Calculated properties

Si substituting for S (site 3 of 3) in Cu3SbS4 (Pmn21) (1 in 16) was studied in PBEsol, where its electronic DOS in a window of about ±0.4 eV centered on the Fermi energy equals 0.395 states/eV per atom.
Within HSE06, monoclinic MgZnSSe (Cm) is found to have a volume per atom of 22.9 Å³ per atom.